{"compound": "the aqueous cleavage of the Ga-O bond of Ga(OH)2(H2O)-OSn(OH)3 (a cluster model of an oxide of In, Ga, Zn or Sn, such as IGZO or ITO) by H2O2 (keeping its O-O bond)", "system": "3 further explicit waters, etchant at 1 mol/L, a path on which the metal first binds the new group", "method": "ωB97M-V/C-PCM//B3LYP-D4", "remark": "this method missed its lab check; the metal has fewer neighbors than in many solids, so may react far more easily than its film; the metal may hold too few waters; ωB97M-V's barriers on metals are below measured ones; forms with a further bridge, which can be much lower, were left out", "largest free energy barrier at 25 °C measured from the reactants or any preceding minimum [kJ mol⁻¹]": 66.8, "log10 of the pseudo-first-order Eyring rate constant per bond in s⁻¹ at 25 °C and 1 mol/L etchant": 1.1}
{"compound": "H₃PO₄-assisted hydrolysis of the Si–N bond in the SiCN cluster model Si(CH₃)₃-NHSiH₃ in aqueous solution", "system": "3 extra explicit H2O, [etchant] = 1 M, direct route, no adduct", "method": "r²SCAN-D4/SMD//B3LYP-D4", "remark": "this method missed its lab check; ωB97M-V's Si-N barriers are far below those from measured etch rates", "largest free energy barrier at 25 °C measured from the reactants or any preceding minimum [kJ mol⁻¹]": 48.1, "log10 of the pseudo-first-order Eyring rate constant per bond in s⁻¹ at 25 °C and 1 mol/L etchant": 4.4}
{"compound": "the aqueous cleavage of the Si-O bond of Si(OSiH3)2(OH)-OSiH3 (a cluster model of SiO2) by H3PO4 with H3O⁺", "system": "3 further explicit waters, etchant at 1 mol/L, its parts already together, associative path", "method": "LC-ωPBE-D3(BJ)/SMD//B3LYP-D4", "remark": "this method missed its lab check", "largest free energy barrier at 25 °C measured from the reactants or any preceding minimum [kJ mol⁻¹]": 64.8, "lg(k/s⁻¹) per bond from Eyring theory at 25 °C and c(preassociated etchant) = 1 mol/L": 1.4}
{"compound": "reaction of NH₂OH, via its O atom, with the SiO₂ cluster model Si(OH)F₂-OSiH₃ that breaks the Si–O bond in aqueous solution", "system": "3 extra explicit H2O, [etchant] = 1 M, associative pathway", "method": "ωB97M-V/SMD//B3LYP-D4", "remark": "this method missed its lab check", "maximum Gibbs energy rise from the reactants or any on- or off-path minimum to a later transition state at 25 °C [kJ mol⁻¹]": 64.0, "log10 of the pseudo-first-order Eyring rate constant per bond in s⁻¹ at 25 °C and 1 mol/L etchant": 1.6, "log_10 of the second-order transition-state theory rate constant per bond in M⁻¹ s⁻¹ (25 °C, dilute limit)": 2.8}
{"compound": "Zn–O bond scission in Zn(OH)(H₂O)₂–OIn(OH)₂(H₂O) by the OH⁻ ion in water (cluster model of In-, Ga-, Zn- or Sn-based oxides like IGZO or ITO)", "system": "hydrolysis reaction, 3 additional explicit waters, etchant concentration 1 mol/L", "method": "PBE0-D3(BJ)/SMD//B3LYP-D4", "remark": "this method missed its lab check; the metal has fewer neighbors than in many solids, so may react far more easily than its film; the metal may hold too few waters; ωB97M-V's barriers on metals are below measured ones; forms with a further bridge, which can be much lower, were left out", "largest free energy barrier at 25 °C measured from the reactants or any preceding minimum [kJ mol⁻¹]": 45.3, "log10 of the pseudo-first-order Eyring rate constant per bond in s⁻¹ at 25 °C and 1 mol/L etchant": 4.9}
{"compound": "aqueous cleavage of the Si-Cl bond of Si(OSiH3)3-Cl (a cluster model of SiO2 with leftover Cl) by water (helped by HF)", "system": "3 additional explicit H₂O, etchant at 1 mol L⁻¹, alternative pathway (direct, no adduct) rather than the lowest found", "method": "LC-ωPBE-D3(BJ)/SMD//B3LYP-D4", "remark": "this method missed its lab check", "largest free energy barrier at 25 °C measured from the reactants or any preceding minimum [kJ mol⁻¹]": 63.2}
{"compound": "In–P bond oxidation in In(OH)₂(H₂O)-PH₂ (InP cluster model) by aqueous Cl₂", "system": "extra explicit H2O: 3, etchant: 1 mol/L, reaction type: multistep oxidation", "method": "r²SCAN-D4/SMD//B3LYP-D4", "remark": "this method missed its lab check; rough, as its top isn't a saddle; the metal has fewer neighbors than in many solids, so may react far more easily than its film; the metal may hold too few waters; ωB97M-V's barriers on metals are below measured ones", "largest free energy barrier at 25 °C measured from the reactants or any preceding minimum [kJ mol⁻¹]": 13.9, "log10 of the pseudo-first-order Eyring rate constant per bond in s⁻¹ at 25 °C and 1 mol/L etchant": 10.4}
{"compound": "Ga–As bond oxidation in Ga(OH)₂(H₂O)-AsH₂ (GaAs cluster model) by aqueous H₂O₂", "system": "extra explicit H2O: 4, etchant: 1 mol/L, reaction type: multistep oxidation", "method": "ωB97M-V/SMD//B3LYP-D4", "remark": "this method missed its lab check; probably too high, as this functional overestimates saddles with a long O-O bond; the metal has fewer neighbors than in many solids, so may react far more easily than its film; the metal may hold too few waters; ωB97M-V's barriers on metals are below measured ones", "largest free energy barrier at 25 °C measured from the reactants or any preceding minimum [kJ mol⁻¹]": 109.5, "log10 of the pseudo-first-order Eyring rate constant per bond in s⁻¹ at 25 °C and 1 mol/L etchant": -6.4}
{"compound": "reaction of the SiO₂ model cluster Si(OSiH₃)F₂-OSiH₃ with two molecules of HF in water that breaks the Si–O bond", "system": "associative route in 1 M pre-associated etchant with 3 extra explicit solvent waters", "method": "ωB97M-V/SMD//B3LYP-D4", "remark": "this method missed its lab check", "largest free energy barrier at 25 °C measured from the reactants or any preceding minimum [kJ mol⁻¹]": 47.7, "lg(k/s⁻¹) per bond from Eyring theory at 25 °C and c(preassociated etchant) = 1 mol/L": 4.4}
{"compound": "the aqueous cleavage of the Ti-O bond of Ti(OH)3-OSi(OH)3 (a cluster model of a silicate of Ti) by F⁻", "system": "3 further explicit waters, etchant at 1 mol/L, a path on which the metal first binds the new group", "method": "ωB97M-V/SMD//B3LYP-D4", "remark": "this method missed its lab check; the metal has fewer neighbors than in many solids, so may react far more easily than its film; the metal may hold too few waters; ωB97M-V's barriers on metals are below measured ones; forms with a further bridge, which can be much lower, were left out", "largest free energy barrier at 25 °C measured from the reactants or any preceding minimum [kJ mol⁻¹]": 46.0, "log10 of the pseudo-first-order Eyring rate constant per bond in s⁻¹ at 25 °C and 1 mol/L etchant": 4.7}
{"compound": "the aqueous cleavage of the Si-C bond of SiF3-CH3 (a cluster model of a low-k organosilicate) by OH⁻", "system": "6 further explicit waters, etchant at 1 mol/L, associative path", "method": "ωB97M-V/SMD//B3LYP-D4", "remark": "this method missed its lab check", "largest free energy barrier at 25 °C measured from the reactants or any preceding minimum [kJ mol⁻¹]": 138.9, "log10 of the pseudo-first-order Eyring rate constant per bond in s⁻¹ at 25 °C and 1 mol/L etchant": -11.5, "log_10 of the second-order transition-state theory rate constant per bond in M⁻¹ s⁻¹ (25 °C, dilute limit)": -3.0}
{"compound": "In–As bond cleavage in In(OH)₂(H₂O)-AsH₂ (a cluster model of InAs) by OH⁻ in aqueous solution", "system": "3 further explicit waters, etchant at 1 mol/L, an alternative to the lowest path found, hydrolysis", "method": "LC-ωPBE-D3(BJ)/SMD//B3LYP-D4", "remark": "this method missed its lab check; the metal has fewer neighbors than in many solids, so may react far more easily than its film; the metal may hold too few waters; ωB97M-V's barriers on metals are below measured ones", "largest free energy barrier at 25 °C measured from the reactants or any preceding minimum [kJ mol⁻¹]": 106.2}
{"compound": "the aqueous cleavage of the Si-N bond of Si(NH2)2F-NHSiH3 (a cluster model of silicon nitride) by water", "system": "6 further explicit waters, in pure water, an alternative to the lowest path found, associative path", "method": "r²SCAN-D4/SMD//B3LYP-D4", "remark": "this method missed its lab check; ωB97M-V's Si-N barriers are far below those from measured etch rates", "largest free energy barrier at 25 °C measured from the reactants or any preceding minimum [kJ mol⁻¹]": 50.5}
{"compound": "the aqueous oxidation of the Si-H bond of SiH-H on an edge of a ten-atom cage cut from silicon and capped with H, as on a (100) face (a cluster model of silicon) by H2O2", "system": "3 further explicit waters, etchant at 1 mol/L, an alternative to the lowest path found, one-step oxidation", "method": "PBE0-D3(BJ)/SMD//B3LYP-D4", "remark": "this method missed its lab check", "largest free energy barrier at 25 °C measured from the reactants or any preceding minimum [kJ mol⁻¹]": 137.9}
{"compound": "aqueous cleavage of the Si-Cl bond of Si(OSiH3)(OH)2-Cl (a cluster model of SiO2 with leftover Cl) by water (helped by HF)", "system": "3 additional explicit H₂O, etchant at 1 mol L⁻¹, alternative pathway (direct, no adduct) rather than the lowest found", "method": "ωB97M-V/SMD//B3LYP-D4", "remark": "this method missed its lab check", "largest free energy barrier at 25 °C measured from the reactants or any preceding minimum [kJ mol⁻¹]": 50.0}
{"compound": "Si(NH₂)₂F-NHSiH₃ + H₃O⁺ acid hydrolysis reaction in water (Si–N cleavage, silicon nitride cluster model)", "system": "no further explicit waters, etchant at 1 mol/L, an alternative to the lowest path found, associative path", "method": "PBE0-D3(BJ)/SMD//B3LYP-D4", "remark": "this method missed its lab check; with so few waters the separated reactants lie too high, so the etchant seems too reactive; ωB97M-V's Si-N barriers are far below those from measured etch rates", "largest free energy barrier at 25 °C measured from the reactants or any preceding minimum [kJ mol⁻¹]": 132.8}
{"compound": "breaking of the Si–N bond by an aqueous OH⁻ ion in a Si(NHSiH₃)(OSiH₃)(OH)-NHSiH₃ cluster representing silicon oxynitride", "system": "3 extra explicit H2O, [etchant] = 1 M, associative pathway", "method": "r²SCAN-D4/SMD//B3LYP-D4", "remark": "this method missed its lab check; ωB97M-V's Si-N barriers are far below those from measured etch rates", "largest free energy barrier at 25 °C measured from the reactants or any preceding minimum [kJ mol⁻¹]": 39.6, "log10 of the pseudo-first-order Eyring rate constant per bond in s⁻¹ at 25 °C and 1 mol/L etchant": 5.9}
{"compound": "the aqueous cleavage of the Si-H bond of Si(SiH3)(CH3)(OH)-H (a cluster model of silicon with carbon) by HF", "system": "3 further explicit waters, etchant at 1 mol/L, associative path", "method": "DLPNO-CCSD(T)/CBS//B3LYP-D4 plus ωB97M-V/SMD solvation", "remark": "this method missed its lab check", "largest free energy barrier at 25 °C measured from the reactants or any preceding minimum [kJ mol⁻¹]": 84.1, "log10 of the pseudo-first-order Eyring rate constant per bond in s⁻¹ at 25 °C and 1 mol/L etchant": -1.9}
{"compound": "silicon–hydrogen bond cleavage by the OH⁻ ion in water for silicon modeled as a SiH(SiH₃)₂-H cluster", "system": "3 additional explicit water molecules, 1 M etchant, associative pathway, not the lowest path found", "method": "PBE0-D3(BJ)/SMD//B3LYP-D4", "remark": "this method missed its lab check", "largest free energy barrier at 25 °C measured from the reactants or any preceding minimum [kJ mol⁻¹]": 62.8}
{"compound": "aqueous cleavage of the Si-Ge bond of Si(OSiH3)2(GeH3)-GeH3 (a cluster model of SiGe under its native oxide) by HF", "system": "3 extra explicit H2O, [etchant] = 1 M, associative pathway", "method": "ωB97M-V/SMD//B3LYP-D4", "remark": "this method missed its lab check; ωB97M-V's barriers for Ge and SiGe are far above those from measured etch rates", "largest free energy barrier at 25 °C measured from the reactants or any preceding minimum [kJ mol⁻¹]": 65.1, "log10 of the pseudo-first-order Eyring rate constant per bond in s⁻¹ at 25 °C and 1 mol/L etchant": 1.4, "log_10 of the second-order transition-state theory rate constant per bond in M⁻¹ s⁻¹ (25 °C, dilute limit)": 1.4}
{"compound": "aqueous oxidation of the Ge-Ge bond of GeH2(GeH3)-GeH3 (a cluster model of germanium) by H2O2 with NH3", "system": "one-step oxidation mechanism, with 3 additional explicit waters, etchant as a preformed complex at 1 M", "method": "ωB97M-V/SMD//B3LYP-D4", "remark": "this method missed its lab check; probably too high, as this functional overestimates saddles with a long O-O bond; ωB97M-V's barriers for Ge and SiGe are far above those from measured etch rates", "largest free energy barrier at 25 °C measured from the reactants or any preceding minimum [kJ mol⁻¹]": 148.1, "lg(k/s⁻¹) per bond from Eyring theory at 25 °C and c(preassociated etchant) = 1 mol/L": -13.2}
{"compound": "aqueous cleavage of the Si-Si bond of Si(SiH3)(PH2)(OH)-SiH3 (a cluster model of silicon with phosphorus) by F⁻", "system": "3 additional explicit water molecules, 1 M etchant, associative pathway, not the lowest path found", "method": "PBE0-D3(BJ)/SMD//B3LYP-D4", "remark": "this method missed its lab check", "largest free energy barrier at 25 °C measured from the reactants or any preceding minimum [kJ mol⁻¹]": 75.2}
{"compound": "the aqueous cleavage of the Ge-Si bond of GeH(GeH3)(SiH3)-SiH3 (a cluster model of SiGe) by water", "system": "3 further explicit waters, in pure water, direct path with no adduct", "method": "ωB97M-V/SMD//B3LYP-D4", "remark": "this method missed its lab check; ωB97M-V's barriers for Ge and SiGe are far above those from measured etch rates", "largest free energy barrier at 25 °C measured from the reactants or any preceding minimum [kJ mol⁻¹]": 196.2, "decadic logarithm of the Eyring–Polanyi rate per bond in s⁻¹ at 25 °C in neat water": -21.6}
{"compound": "aqueous cleavage of the Si-H bond of Si(BH3⁻)(SiH3)(OH)-H (a cluster model of silicon with boron) by water", "system": "3 further explicit waters, in pure water, an alternative to the lowest path found, dissociative path", "method": "r²SCAN-D4/SMD//B3LYP-D4", "remark": "this method missed its lab check; rough, as a constrained structure stands in for a saddle", "largest free energy barrier at 25 °C measured from the reactants or any preceding minimum [kJ mol⁻¹]": 123.8}